formula; symmetry; case; functional; volume [Å³ per atom]
CsAuBr2Cl; #8; ε_biax = -1% in the (100) plane; PBEsol; 31.5